Crystal & Symmetry & Functional & Result \\
\hline
AcRb₂S₃TeY & Pm & r2SCAN & formation enthalpy -2.04 eV/atom \\
AuMgZnZr & F4̄3m & PBEsol & average volume per atom 17.7 A^3/atom \\